Calculated properties

oxygen vacancy in amorphous In–Ga–Zn–O (In:Ga:Zn = 1:3:6) / HISS (remark: a learned potential made the glass; not checked against measurements) / standard deviation over samples of the long-range migration barrier from the deepest site, charge +2 0.43 eV
V_O in a-Ga$_2$O$_3$ / HSE06 (remark: a learned potential made the glass; not checked against measurements) / standard deviation over samples of the long-range migration barrier from the deepest site, charge +2 0.24 eV
an O vacancy in amorphous In-Ga-Zn oxide (In:Ga:Zn = 3:2:1) / HSE06 (relaxed in HSE06) (remark: a learned potential made the glass; not checked against measurements) / standard deviation over samples of the long-range migration barrier from the deepest site, charge +2 0.16 eV
hydrogen interstitial defect in amorphous In-Ga-Zn oxide of metal composition In:Ga:Zn = 5:1:6 / HISS (remark: a learned potential made the glass; the activation energy is too high, to judge by measurements) / standard deviation over samples of the long-range migration barrier from the deepest site, charge +1 0.12 eV
O-vacancy defect in an a-Ga-Zn-O film composition of Ga:Zn = 2:1 (atomic) / r2SCAN (remark: a learned potential made the glass; not checked against measurements) / standard deviation over samples of the long-range migration barrier from the deepest site, charge +2 0.25 eV
interstitial H in amorphous In-Ga-O with an In/Ga atomic ratio of 3/1 / HSE06 (relaxed in HSE06) (remark: a learned potential made the glass; the activation energy is too high, to judge by measurements) / standard deviation over samples of the long-range migration barrier from the deepest site, charge +1 0.17 eV
interstitial hydrogen in amorphous InGaZnO$_4$ / DD-PBE0 (remark: a learned potential made the glass; the activation energy is too high, to judge by measurements) / standard deviation over samples of the long-range migration barrier from the deepest site, charge +1 0.18 eV
interstitial H in amorphous In-Zn-O with an In/Zn atomic ratio of 1/3 / HSE06 (relaxed in HSE06) (remark: a learned potential made the glass; the activation energy is too high, to judge by measurements) / standard deviation over samples of the long-range migration barrier from the deepest site, charge +1 0.16 eV
oxygen vacancy in amorphous In–Ga–Zn–O (In:Ga:Zn = 5:1:3) / HSE06 (remark: a learned potential made the glass; not checked against measurements) / standard deviation over samples of the long-range migration barrier from the deepest site, charge +2 0.20 eV
an O vacancy in amorphous In-Ga-Zn oxide (In:Ga:Zn = 1:3:2) / r2SCAN (remark: a learned potential made the glass; not checked against measurements) / standard deviation over samples of the long-range migration barrier from the deepest site, charge +2 0.20 eV
O-vacancy defect in an a-In-Ga-O film composition of In:Ga = 1:5 (atomic) / HISS (remark: a learned potential made the glass; not checked against measurements) / standard deviation over samples of the long-range migration barrier from the deepest site, charge +2 0.25 eV
O-vacancy defect in an a-In-Zn-O film composition of In:Zn = 5:1 (atomic) / HSE06 (relaxed in HSE06) (remark: a learned potential made the glass; not checked against measurements) / standard deviation over samples of the long-range migration barrier from the deepest site, charge +2 0.21 eV